Formula; Space group; System; Theory; Remark; Result
reaction Rh(C2H4)2(Cp)* → Rh(C2H4)2* + (Cp)* on Rh(111) precovered with 3.8 NH per nm²; -; simulation cell of 1.57 nm² in the surface plane; r²SCAN+rVV10//rev-vdW-DF2; "the same calculation in rev-vdW-DF2 missed its lab check on clean surfaces' barriers; the energy of spin polarization is rev-vdW-DF2's; only an estimate, as no saddle converged; the slab's lower magnetic state isn't used"; activation barrier from the adsorbed reactant 0.97 eV
reaction Cu(CF3C(O)CC(CF3)O)(cod)* → Cu(cod)* + CF3C(O)CC(CF3)O* on Al/Cu-terminated θ-CuAl2(101); -; cod: 1,5-cyclooctadiene; harmonic transition-state theory on optB88-vdW//rev-vdW-DF2; "the same calculation in rev-vdW-DF2 missed its lab check on barriers; the saddle has no imaginary mode on a rigid slab"; "log10 of the forward rate constant in s⁻¹ (200 °C) 9.6; log10 of the forward rate constant in s⁻¹ (300 °C) 10.2; log10 of the forward rate constant in s⁻¹ (400 °C) 10.5; log10 of the backward rate constant in s⁻¹ (300 °C, per site at unit coverages) 2.9"
carbon; Fd-3m, no. 227; Cr substitutional, uncharged, 2 unpaired e⁻; HSE06 (partly with r²SCAN force constants) + T-matrix; "not checked against measurements; leaves out scattering by the defect's spin or reorientation; from a small supercell, whose images affect the defect strongly"; lowest resonant phonon-scattering frequency (sharp or broad, from the scattering phase shifts) 7.1 THz
vapor-phase exchange reaction [Sb(N(CH₃)₂)3] + Si₂H₆ → [SbH(N(CH₃)₂)2] + CH₃N(CH₃)SiH₂SiH₃; -; -; ωB97X-D3(BJ); -; "Sb-N distance (reacting bond in the first reactant) 2.01 Å; Sb-N Mayer bond order (reacting bond in the first reactant) 0.89; Hirshfeld charge on the Sb in the first reactant 0.45 e; Si-H distance (reacting bond in the second reactant) 1.49 Å; Si-H Mayer bond order (reacting bond in the second reactant) 0.95; Hirshfeld charge on the Si at the reaction site in the second reactant 0.2 e"
3-layer stack of H-MoTe2 in AbA BcB CbC stacking; -; bottom-up stacking notation, uppercase anions; optB86b-vdW; "not checked against measurements; sensitive to the choice of valence shells"; interlayer binding energy (per interface) 25.47 meV/Å²
4H-silicon carbide; P6₃mc, no. 186; C–Si complex (C_Si–Si_C), 4H polytype, charge +1, spin 1/2, on the hexagonal site of C and the quasi-cubic site of Si, about Cs symmetry, nucleus: Si with 1 C at 1.84 Å and 3 Si at 2.21 to 2.27 Å, part of the defect and with the most spin; DD-PBE0 on HSE06 geometries; the isotropic part lacks core polarization; "isotropic ²⁹Si hyperfine coupling a -15.0 MHz; axial ²⁹Si hyperfine coupling b (A∥ = a + 2b) -42.6 MHz"
α-quartz SiO₂ (10-10) slab, vicinal silanol coverage 7.6 nm⁻²; -; "etch step (*O)2SiF2 + HF(g) + H2O(g) → (*O)SiF3 + *OH + H2O(g) (HF breaking the Si-O back bond, with H2O as the proton's relay; once the site has reacted with 1 HF), periodic slab with a lateral area of 1.31 nm²"; rev-vdW-DF2//r²SCAN+rVV10; not checked against measurements; "co-adsorption energy of both molecules before reaction (negative if bound) -1.26 eV; reaction energy (from the separated reactants to the separated products) -0.31 eV; reaction energy (from the separated reactants to the separated products, at the best site found) -0.56 eV; reaction energy (from the separated reactants to the adsorbed products, before desorption) -0.26 eV"
amorphous Ga-Zn oxide (Ga:Zn = 2:1); -; "O atom (bonded to 3 Ga; 3.32 Å from the defect) at interstitial H (charge -1; as H on metal; nearest metals Ga at 1.5 Å, Ga at 3.3 Å, Zn at 3.3 Å, Ga at 3.3 Å and Ga at 3.4 Å)"; HSE06 on r²SCAN geometries; "such values missed their lab check; a learned potential made the glass; usually not the lowest form at this charge; includes a lasting rearrangement of the glass"; quadrupole coupling C_Q of ¹⁷O 5.22 MHz
an extra Zr atom in amorphous Pd80Si20; -; relaxed from the largest voids, mean over sites; PBEsol on r²SCAN geometries; "not checked against measurements; a learned potential made the glass; other atoms move most in some hops"; solution energy at the easiest hop's saddle (against bulk Zr) -0.56 eV
Si(100)-(2×1), with one H on each dimer atom; -; etch step F2(g) → 2 F (together on a further Si), with the surface's Si-Si and Si-H parted, and Si-H formed (the first reaction of F2 near the Si-Si dimer bond of (*Si)2(*SiH)SiF), 1.18 nm² cell; RPBE//r²SCAN+rVV10; "not checked against measurements; other bonds change too"; reaction energy (from the separated reactants to the product) -6.56 eV
gaseous IrI2; -; name: iridium diiodide; binary-encounter-Bethe (BEB) theory on G0W0 levels//ωB97X-D3(BJ); not checked against measurements; "peak total electron-impact ionization cross section 17.3 Å²; electron energy at the peak of the ionization cross section 57 eV"
diffusion of the interstitial O along the coincidence interface of RuAl(110) with Ti(0001); -; near-coincidence match 10:18, rotated through 5.3°, Ti layer strained in plane by -2.2% and -4.2%; r2SCAN; "this method missed its lab check; an idealized interface; the defect probably lies lower away from the interface"; "migration barrier (along [001]) 1.24 eV; migration barrier (along [1-10]) 1.24 eV; migration barrier in the easiest direction minus the bulk's -0.35 eV; migration barrier in the easiest direction minus the bulk's, plus the segregation energy -3.26 eV"
zincblende indium phosphide; F-43m, no. 216; vacancy–H complex (V_In–Hᵢ), charge -1, spin 1/2, about Cs symmetry, nucleus: In with 4 P at 2.55 to 2.57 Å, 2.56 Å from the atom with the most spin; PBEsol on HSE06 geometries; the isotropic part lacks core polarization; "isotropic ¹¹⁵In hyperfine coupling a -72.6 MHz; axial ¹¹⁵In hyperfine coupling b (A∥ = a + 2b) -1.37 MHz"
clean AlN(10-10); -; "C atom (bonded to O and Mo, and to N of the surface; C-O 1.29 Å, C-Mo 2.20 Å, C-surface N 1.44 Å) of intact adsorbed Mo(CO)6, areal coverage of 1.08 per square nanometer"; r²SCAN ΔSCF on r²SCAN+rVV10 geometries; "not checked against measurements; a bond of the surface opens"; initial-state part of the C 1s shift (relative to C bonded to O and Mo in gaseous hexacarbonylmolybdenum) -0.30 eV
amorphous oxide of In and Zn in the atomic ratio 1:5; -; "O atom (bonded to 1 In and 3 Zn; 3.04 Å from the defect) at an O vacancy with one H 2.7 Å away (charge -1; as H on metal; the missing O was bonded to 4 Zn; the metals nearest to the vacant site are Zn at 1.6 Å, Zn at 1.7 Å, Zn at 1.7 Å, Zn at 2.8 Å and Zn at 3.1 Å)"; LAK on r²SCAN geometries; "such values missed their lab check; a learned potential made the glass; metals trap two of the electrons, and in HSE06 such forms are almost never as stable as charge +1"; quadrupole coupling C_Q of ¹⁷O 2.50 MHz
near-surface O out-diffusion in Ir(100); -; areal density 1.7 O atoms/nm², from the strongest binding site no more than 2.15 Å below the surface to the strongest one on it; RPBE + harmonic transition-state theory on rescaled rev-vdW-DF2 geometries and vibrations; "the same calculation in rev-vdW-DF2 missed its lab check; the real surface reconstructs, unlike this one"; "log10 of the rate constant in s⁻¹ (200 °C) 12.6; log10 of the rate constant in s⁻¹ (300 °C) 12.7; log10 of the rate constant in s⁻¹ (400 °C) 12.8"
elementary step Pt(cyclo[C(CH₂)CHCHCHCH])(ads) → Pt(ads) + cyclo[C(CH₂)CHCHCHCH](ads) on the Pt(111) surface; -; -; harmonic transition-state theory on RPBE//rev-vdW-DF2; an adsorbate's ring lies on the surface, and has nearly left its metal; "log10 of the forward rate constant in s⁻¹ (200 °C) 6.7; log10 of the forward rate constant in s⁻¹ (300 °C) 7.7; log10 of the forward rate constant in s⁻¹ (400 °C) 8.4"
tantalum carbide; Fm-3m, no. 225; [110] tensile deformation with full transverse and shear relaxation; PBEsol; past the first instability in r2SCAN; "true tensile stress (at 40% tensile strain) 65.1 GPa; true tensile stress (at 42.5% tensile strain) 64.3 GPa"
tantalum; Im-3m, no. 229; vacancy-mediated migration of Ga, substitutional on the Ta site, paired with V_Ta; RPBE on r²SCAN geometries; the same calculation in r2SCAN missed its lab check on differences between solutes; "activation energy of diffusion with equilibrium vacancies 3.40 eV; activation energy of diffusion at a fixed vacancy concentration 0.45 eV"
m-zirconia; -; Mn dopant on a Zr site, charge -1, spin 2, about C1 symmetry, nucleus: Mn with 6 O at 1.89 to 2.28 Å, part of the defect and with the most spin; DD-PBE0 on HSE06 geometries; "transition-metal guests' couplings missed their lab check; the orbital term is left out, and may be large"; "isotropic ⁵⁵Mn hyperfine coupling a -124 MHz; axial ⁵⁵Mn hyperfine coupling b (A∥ = a + 2b) 30.1 MHz"
rocksalt magnesium oxide; -; Hg dopant on a Mg site, charge +2, spin 1, about Oh symmetry, nucleus: Mg with 6 O at 2.05 to 2.16 Å, 3.05 Å from the atom with the most spin, mean of 12 alike; r²SCAN on HSE06 geometries; the isotropic part lacks core polarization; "isotropic ²⁵Mg hyperfine coupling a 0.53 MHz; axial ²⁵Mg hyperfine coupling b (A∥ = a + 2b) -0.06 MHz"
reactant complex of the gas-phase reaction Hf(MeCp)2(CH3)2 + Si(OH)(CH3)(OSiH3)2 → Hf(OSi(CH3)(OSiH3)2)(MeCp)2(CH3) + CH4; -; "singlet; second reactant: a molecular model of a silanol beside a methyl; surface modeled: a low-k organosilicate"; PW6B95-D3(BJ)//ωB97X-D3(BJ); not checked against measurements; enthalpy at 298 K relative to the separated reactants -32.7 kJ/mol
amorphous Ga₂O₃; -; "Ga atom (with a share of the trapped electrons; neighbours O at 1.91, 1.93 and 2.02 Å; nearest metal Ga at 2.40 Å; 1.63 Å from the defect) at an O vacancy holding one H (charge -1; as H on metal; the missing O was bonded to 3 Ga; nearest metals Ga at 1.6 Å, Ga at 1.9 Å, Ga at 2.1 Å, Ga at 3.2 Å and Ga at 3.4 Å)"; r²SCAN ΔSCF; "not checked against measurements; a learned potential made the glass; metals trap two of the electrons; without the cell's charged background, about 0.2 eV higher per unit of positive charge"; core-level Ga 2p binding-energy shift (relative to its element's mean in the defect-free film) -0.39 eV
SiCl₂OCH₃* → SiClOCH₃* + Cl* on Si-terminated HfSi(210) (b < c < a); -; -; harmonic transition-state theory on RPBE//rev-vdW-DF2; -; "log10 of the forward rate constant in s⁻¹ (200 °C) 12.5; log10 of the forward rate constant in s⁻¹ (300 °C) 12.5; log10 of the forward rate constant in s⁻¹ (400 °C) 12.6; log10 of the backward rate constant in s⁻¹ (300 °C, per site at unit coverages) 10.9"
luzonite-type AlGa₃As₄; -; Nb dopant on a Ga site, ordered phase of the alloy; r²SCAN with HSE06 band edges; -; lowest stable charge 0.00 e
theta-alumina; -; Mg–vacancy complex (Mg_Al–V_Al), charge -1, spin 3/2, on the Al site with 4 O at a mean 1.77 Å and the Al site with 6 O at a mean 1.93 Å, about Cs symmetry, nucleus: Al with 6 O at 1.80 to 1.99 Å, part of the defect, 6.25 Å from the atom with the most spin; DD-PBE0 on HSE06 geometries; "the ground state is unsure; the isotropic part lacks core polarization"; "isotropic ²⁷Al hyperfine coupling a -4.91 MHz; axial ²⁷Al hyperfine coupling b (A∥ = a + 2b) 0.26 MHz"
titanium monosilicide; Pnma, no. 62; (011) slab, FeB prototype with b < c < a, 17.6 Å slab terminated by silicon on both faces, relaxed in 1×1, cleavage between layers 0.62 Å apart, Ti at 1.46 Å depth from the outermost atom; r2SCAN; r2SCAN probably overstates the clean faces' magnetism; "outward displacement from the bulk site 0.02 Å; lateral displacement from the bulk site 0.01 Å; Bader charge 1.21 e; shortest Ti-Si distance 2.562 Å; atomic magnetic moment 0.18 μB"
WOCl₄ adsorption complex on fully NH-terminated TiN(111), the NH sitting in the following N layer positions; -; molecularly adsorbed at 1.08 per nm²; r²SCAN+rVV10; an idealized termination; "deformation energy of the surface 0.11 eV; deformation energy of the adsorbate 0.22 eV; interaction energy of the deformed adsorbate and surface -2.49 eV; nonlocal dispersion term of the adsorption energy -0.48 eV; zero-point energy change on adsorption 0.00 eV; highest harmonic wavenumber of the adsorbate 1067 cm-1"
In-Ga-Zn oxide (amorphous, 10:1:1 metal atomic ratio); -; "In atom (bonded to 6 O; 3.28 Å from the defect) at an O vacancy holding one H (charge -1; as H on metal; the missing O was bonded to 4 In; nearest metals In at 2.0 Å, In at 2.0 Å, In at 2.5 Å, In at 2.5 Å and Zn at 3.4 Å)"; HSE06 on r²SCAN geometries; "such values missed their lab check, which had only other elements; a learned potential made the glass; it may ionize in a larger cell; metals trap two of the electrons, and in HSE06 such forms are almost never as stable as charge +1"; quadrupole coupling C_Q of ¹¹⁵In 186 MHz
Zn₂SnO₄ (P₄₁₂₂):Si_Sn 25%, 3.1×10²¹ cm⁻³; -; neutral dopants on a regular lattice, r2SCAN cell of the dopant-free crystal, SOC off; LAK on r²SCAN geometries; "the same calculation in HSE06 missed its lab check; other states lie between the host-like edges"; calculated change in the band gap on doping (between the host-like band edges) -0.018 eV
Ge(100)-(2×1) with one OH and one H on each dimer, all OH on the same side of the dimer row, after replacing 3.1 OH per nm² by F; -; lateral cell area of 1.28 nm²; HSE06//r²SCAN+rVV10; r2SCAN+rVV10 missed its lab check on level shifts; "highest occupied level of the slab's upper half (relative to vacuum) -6.30 eV; lowest unoccupied level of the slab's upper half (relative to vacuum) -4.53 eV"
reaction MoO2(acac)2* + O* → MoO2(CH3C(O)CC(CH3)O)(acac)* + OH* on Mo(110) precovered with 4.6 O per nm²; -; 1.75 nm² cell, acac: acetylacetonate; RPBE//rev-vdW-DF2; the clean surface's cell may differ in width; energy of the transition state less that on the clean surface, both relative to the gas 1.05 eV